DFT results

aqueous cleavage of the Si-H bond of Si(SiH3)3-H (a cluster model of silicon) by HO2⁻ (keeping its O-O bond), microsolvated by 3 extra waters, 1 mol/L etchant, associative route by ωB97M-V/SMD//B3LYP-D4 (remark: this method missed its lab check) -> free energy of the pre-reaction complex with respect to the isolated reactants at 25 °C 22.6 kJ mol⁻¹, free energy of the Si–O bond-forming transition state TS1 relative to the isolated reactants at 25 °C 34.1 kJ mol⁻¹, ΔGIM relative to the sum of the isolated reactants (adduct intermediate, T = 25 °C) 22.6 kJ mol⁻¹, Gibbs free energy of TS2 (Si–H bond cleavage with H transfer) relative to the separated reactants at 25 °C 83.9 kJ mol⁻¹, free energy of the product complex with respect to the isolated reactants at 25 °C -23.7 kJ mol⁻¹
Si–O bond cleavage in Si(OH)₃-OSn(OH)₃ (tin silicate cluster model) by OH⁻ in aqueous solution, microsolvated by 3 extra waters, 1 mol/L etchant, associative route by LC-ωPBE-D3(BJ)/SMD//B3LYP-D4 (remark: this method missed its lab check; includes the metal's uptake of water; the metal may hold too few waters; forms with a further bridge, which can be much lower, were left out) -> free energy of the pre-reaction complex with respect to the isolated reactants at 25 °C -75.8 kJ mol⁻¹, relative Gibbs free energy of TS1 (Si-O bond forming and 2 H transfers, 25 °C, separated reactants set to zero) 16.2 kJ mol⁻¹, ΔGIM relative to the sum of the isolated reactants (adduct intermediate, T = 25 °C) -29.4 kJ mol⁻¹, Gibbs energy of the Si–O cleavage transition state (TS2) at 25 °C measured from the reactants at infinite separation -22.6 kJ mol⁻¹, free energy of the product complex with respect to the isolated reactants at 25 °C -71.8 kJ mol⁻¹
the aqueous cleavage of the Si-F bond of Si(SiH3)3-F (a cluster model of silicon after a halogen's etch) by water, 6 further explicit waters, in pure water, associative path by ωB97M-V/SMD//B3LYP-D4 (remark: this method missed its lab check) -> free energy of the pre-reaction complex with respect to the isolated reactants at 25 °C 18.4 kJ mol⁻¹, ΔGIM relative to the sum of the isolated reactants (adduct intermediate, T = 25 °C) 23.3 kJ mol⁻¹, ΔG(separated reactants → TS2) for Si–F bond cleavage with transfer of hydrogen at 25 °C 62.3 kJ mol⁻¹, free energy of the product complex with respect to the isolated reactants at 25 °C 26.7 kJ mol⁻¹
Si–C scission (cluster: SiF₃-CH₃, model for: low-k OSG, etchant: aq. OH⁻), 1 further explicit water, etchant at 1 mol/L, associative path by ωB97M-V/SMD//B3LYP-D4 (remark: this method missed its lab check; with so few waters the separated reactants lie too high, so the etchant seems too reactive) -> free energy of the pre-reaction complex with respect to the isolated reactants at 25 °C 28.9 kJ mol⁻¹, free energy of TS1 (Si–O formation with H transfer) relative to the isolated reactants at 25 °C 31.6 kJ mol⁻¹, ΔGIM relative to the sum of the isolated reactants (adduct intermediate, T = 25 °C) -74.1 kJ mol⁻¹, Gibbs energy of the second transition state relative to the separated reactants (Si-O forms, Si-C breaks and H transfer, 25 °C) 70.1 kJ/mol, free energy of the product complex with respect to the isolated reactants at 25 °C -178.0 kJ mol⁻¹
Ge–Ge bond scission by OH⁻ in water for the germanium model cluster GeH₂F–GeH₃, microsolvated by 3 extra waters, 1 mol/L etchant, associative route by ωB97M-V/SMD//B3LYP-D4 (remark: this method missed its lab check) -> free energy of the pre-reaction complex with respect to the isolated reactants at 25 °C 33.8 kJ mol⁻¹, relative Gibbs energy of intermediate 1 (adduct, 25 °C, separated reactants = 0) -5.1 kJ mol⁻¹, G_rel of intermediate 2 after bond scission and attachment of a new group to the center (25 °C, reference: separated reactants) 56.2 kJ mol⁻¹, relative Gibbs energy of the third transition state (hydrogen transfer, 25 °C, separated reactants = 0) 78.1 kJ mol⁻¹, free energy of the product complex with respect to the isolated reactants at 25 °C -12.5 kJ mol⁻¹
the aqueous cleavage of the Si-O bond of Si(CH=CH2)(OH)2-OSiH3 (a cluster model of a low-k film or a silane's monolayer) by HF2⁻, 3 further explicit waters, etchant at 1 mol/L, associative path by ωB97M-V/SMD//B3LYP-D4 (remark: this method missed its lab check) -> free energy of the pre-reaction complex with respect to the isolated reactants at 25 °C 14.2 kJ mol⁻¹, free energy of the Si–F bond-forming transition state TS1 relative to the isolated reactants at 25 °C 49.5 kJ mol⁻¹, ΔGIM relative to the sum of the isolated reactants (adduct intermediate, T = 25 °C) 36.8 kJ mol⁻¹, ΔG(separated reactants → TS2) for Si–O bond cleavage with transfer of hydrogen at 25 °C 46.2 kJ mol⁻¹, free energy of the product complex with respect to the isolated reactants at 25 °C 11.8 kJ mol⁻¹
the aqueous cleavage of the Al-F bond of AlF2(H2O)3-F by F⁻, 3 further explicit waters, etchant at 1 mol/L, a path on which the metal first binds the new group by DLPNO-CCSD(T)/CBS//B3LYP-D4 plus ωB97M-V/SMD solvation (remark: this method missed its lab check) -> free energy of the pre-reaction complex with respect to the isolated reactants at 25 °C 1.2 kJ mol⁻¹, free energy of the Al–F bond-forming transition state TS1 relative to the isolated reactants at 25 °C 26.4 kJ mol⁻¹, ΔG of the intermediate vs. separated reactants (bond intact, new ligand other than H2O on the metal, 25 °C) -26.0 kJ mol⁻¹, Gibbs energy of the Al–F cleavage transition state (TS2) at 25 °C measured from the reactants at infinite separation 25.1 kJ mol⁻¹, free energy of the product complex with respect to the isolated reactants at 25 °C 1.8 kJ mol⁻¹
cleavage of the Si–N bond by aqueous HF₂⁻ in the Si(CH₃)₃-NHSiH₃ cluster model of SiCN, microsolvated by 3 extra waters, 1 mol/L etchant, associative route by PBE0-D3(BJ)/SMD//B3LYP-D4 (remark: this method missed its lab check) -> free energy of the pre-reaction complex with respect to the isolated reactants at 25 °C 25.5 kJ mol⁻¹, free energy of the Si–F bond-forming transition state TS1 relative to the isolated reactants at 25 °C 84.7 kJ mol⁻¹, ΔGIM relative to the sum of the isolated reactants (adduct intermediate, T = 25 °C) 57.3 kJ mol⁻¹, free energy of the product complex with respect to the isolated reactants at 25 °C 1.4 kJ mol⁻¹
the aqueous cleavage of the Si-C bond of Si(OH)F2-CH3 (a cluster model of a low-k organosilicate) by F⁻, 3 further explicit waters, etchant at 1 mol/L, associative path by ωB97M-V/C-PCM//B3LYP-D4 (remark: this method missed its lab check) -> free energy of the pre-reaction complex with respect to the isolated reactants at 25 °C 17.8 kJ mol⁻¹, free energy of the Si–F bond-forming transition state TS1 relative to the isolated reactants at 25 °C 25.1 kJ mol⁻¹, ΔGIM relative to the sum of the isolated reactants (adduct intermediate, T = 25 °C) 9.5 kJ mol⁻¹, Gibbs energy of the second transition state relative to the separated reactants (Si-O forms, Si-C breaks and H transfer, 25 °C) 143.3 kJ/mol, free energy of the product complex with respect to the isolated reactants at 25 °C -98.0 kJ mol⁻¹
the aqueous cleavage of the B-O bond of B(OH)F-OSi(OH)3 (a cluster model of borosilicate glass) by HF2⁻, 3 further explicit waters, etchant at 1 mol/L, associative path by ωB97M-V/C-PCM//B3LYP-D4 (remark: this method missed its lab check) -> free energy of the pre-reaction complex with respect to the isolated reactants at 25 °C 11.1 kJ mol⁻¹, free energy of the B–F bond-forming transition state TS1 relative to the isolated reactants at 25 °C 31.8 kJ mol⁻¹, ΔGIM relative to the sum of the isolated reactants (adduct intermediate, T = 25 °C) -24.2 kJ mol⁻¹, relative Gibbs energy of TS2 at 25 °C (B-O cleavage and 2 H transfers, separated reactants set to zero) 29.3 kJ mol⁻¹, free energy of the product complex with respect to the isolated reactants at 25 °C -44.3 kJ mol⁻¹
HF attack on GeH₂(GeH₃)–OH (molecular model of germanium) in water with cleavage of the Ge–O bond, microsolvated by 3 extra waters, 1 mol/L etchant, associative route by ωB97M-V/C-PCM//B3LYP-D4 (remark: this method missed its lab check) -> free energy of the pre-reaction complex with respect to the isolated reactants at 25 °C 19.9 kJ mol⁻¹, relative Gibbs free energy of TS1 (Ge-F bond forming and 4 H transfers, 25 °C, separated reactants set to zero) 72.8 kJ mol⁻¹, ΔGIM relative to the sum of the isolated reactants (adduct intermediate, T = 25 °C) 5.4 kJ mol⁻¹, free energy of the product complex with respect to the isolated reactants at 25 °C 4.4 kJ mol⁻¹
SiH₃-GeH₃ + H₂O₂ reaction in water (Si–Ge bond oxidation, cluster model of SiGe), 3 more waters included explicitly, 1 mol dm⁻³ etchant, oxidation proceeds stepwise by DLPNO-CCSD(T)/CBS//B3LYP-D4 plus ωB97M-V/SMD solvation (remark: this method missed its lab check) -> free energy of the pre-reaction complex with respect to the isolated reactants at 25 °C 32.0 kJ mol⁻¹, ΔGIM relative to the sum of the isolated reactants (adduct intermediate, T = 25 °C) 117.2 kJ mol⁻¹, Gibbs free energy of TS2 (Ge–O bond formation, Si–Ge and O–O bond cleavage, H transfer) relative to the separated reactants at 25 °C 140.9 kJ mol⁻¹, free energy of the product complex with respect to the isolated reactants at 25 °C -407.5 kJ mol⁻¹